DFT results

CCSD(T) with measured sublimation enthalpies and rev-vdW-DF2's formation energy of the solid run on reaction NbBr5(g) + 2 SiHCl3(g) + 9/2 H2(g) → NbSi2(s) + 5 HBr(g) + 6 HCl(g) finished: heat of reaction at 298 K (ΔH) = 5.26 eV
r²SCAN run on amorphous InGaZnO4 (cooled at 3 K/ps), Ga atom (bonded to 5 O; 3.76 Å from the defect) at an O vacancy holding two H (charge 0; as two H on metals; the missing O was bonded to 2 In and 1 Ga; nearest metals Ga at 1.9 Å, In at 2.0 Å, In at 2.5 Å, Zn at 3.1 Å and Ga at 3.4 Å) (remark: such values missed their lab check; a learned potential made the glass) finished: ⁷¹Ga NMR quadrupolar coupling parameter C_Q = 19.3 MHz, quadrupolar asymmetry parameter η_Q = 0.64
r2SCAN + T-matrix and Boltzmann transport run on zinc blende SiC, zirconium substitutional on silicon, with 1 × 10²⁰ cm⁻³ of charge-neutral defects (remark: this method missed its lab check; may not be converged in the phonon mesh) finished: κ_ph at 300 K for a 20 nm phonon-boundary scattering length = 30.2 W/mK, κ_ph at 300 K for a 100 nm phonon-boundary scattering length = 64.9 W/mK, κ_ph at 300 K for a 1000 nm phonon-boundary scattering length = 102 W/mK
LAK on r2SCAN geometries run on In-Ga-Zn oxide (amorphous, 10:1:1 metal atomic ratio), In atom (bonded to 6 O; 3.96 Å from the defect) at interstitial H (charge +1; as a hydroxyl; nearest metals Zn at 2.2 Å, In at 2.6 Å, In at 2.7 Å, In at 2.8 Å and In at 2.9 Å) (remark: such values missed their lab check, which had only other elements; a learned potential made the glass) finished: ¹¹⁵In NMR quadrupolar coupling parameter C_Q = 80 MHz
HSE run on an O vacancy near the interface of Si4O5N2 on Si(001), 4.3 Å into the amorphous Si4O5N2 from interface 1, at a site bonded to 2 Si (remark: one site in one model; one charge is only metastable; this method missed its lab check) finished: ε(+2/+1) − E_VBM, Si = -0.11 eV, trap depth below the Si conduction band, +2/+1 transition = 1.24 eV, Fermi level above the amorphous Si4O5N2 VBM at which charge states +2 and +1 have equal formation energy = 2.25 eV, separation between the amorphous Si4O5N2 conduction-band edge and the +2/+1 trap level, E_C − E_t = 3.75 eV, ε(+2/0) − E_VBM, Si = -1.16 eV, trap depth below the Si conduction band, +2/0 transition = 2.29 eV
ωB97X-D3(BJ) run on gaseous FeOCl⁺, quintet, cation of: chlorooxoiron finished: mode 1 harmonic frequency (3 modes sorted low to high) = 208 1/cm, mode 2 harmonic frequency (3 modes sorted low to high) = 525 1/cm, mode 3 harmonic frequency (3 modes sorted low to high) = 986 1/cm
DLPNO-CCSD(T)/CBS//B3LYP-D4 plus ωB97M-V/SMD solvation run on aqueous oxidation of the Si-H bond of Si(NH2)3-H (a cluster model of hydrogen-rich nitride or polysilazane) by H2O2, microsolvated by 3 additional H2O, c(etchant) = 1 mol/L, oxidation in multiple steps (remark: this method missed its lab check; probably overstates the barrier, as another protonated group would leave first) finished: Gibbs free energy barrier at 25 °C (largest rise from the reactants or any preceding minimum) = 71.7 kJ mol⁻¹, log10 of the Eyring rate constant per bond (s⁻¹) at 25 °C and 1 M etchant = 0.2
HSE run on N on O's site in amorphous In-Ga-Zn oxide (In:Ga:Zn = 1:3:2), at an O site originally bonded to Ga at 1.85 Å, Ga at 1.87 Å, Ga at 1.89 Å (remark: a learned potential made the glass; not checked against measurements, and a related check on crystals missed; one site in one model) finished: energy change on filling the oxygen vacancy from ½N2 (charge 0 before and -1 after, Fermi level at the conduction band edge, negative if favourable) = -1.27 eV, energy change on filling the oxygen vacancy from ½N2 (charge +2 before and -1 after, Fermi level at the conduction band edge, negative if favourable) = -1.01 eV
r2SCAN + harmonic transition-state theory run on oxygen vacancy (V_O) close to the interface between amorphous HfO2 and amorphous In2O3, 2.6 Å into the amorphous In2O3 from interface 2, total charge 0, reaction: the O vacancy + H2 → 2 H on its cations (remark: one path at one site in one model; may include a change elsewhere in the stack; only H's modes are counted; no tunnelling; not checked against measurements) finished: KIE (k_H/k_D) of the reverse reaction at 125 °C = 2.0, KIE (k_H/k_D) of the reverse reaction at 400 °C = 1.6
HSE run on monoclinic HfO2 [P21/c], interstitial Ti, net spin 0 μB at charge 0 and 1 μB at charge -1 (remark: the spin is unsure; a lower electronic state was found; such values missed their lab check) finished: E(q = 0, R_eq of q = -1) − E(q = 0, R_eq of q = 0) = 0.83 eV, Huang–Rhys factor in charge state 0, starting from the geometry of charge state -1 = 40, effective mode energy in charge state 0, one-dimensional 0/-1 configuration coordinate = 15 meV, effective mode energy in charge state -1, one-dimensional 0/-1 configuration coordinate = 22 meV
ωB97M-V//ωB97X-D3(BJ) run on dissociative electron ionisation of isolated W(CO)4 (products: W(CO)3, CO⁺, 2 e⁻) (remark: not checked against measurements) finished: minimum energy thermochemically required for the reaction at 0 K = 16.02 eV
ωB97X-D3(BJ) run on ligand-exchange intermediate for CuI(g) + AlCl3(g) → CuCl(g) + AlCl2I(g), 2S+1 = 1, both reactant-side and product-side bonds present finished: Al–I distance (bond formed in the reaction) = 2.64 Å, Mayer bond order of the new Al–I bond made by the reaction = 0.68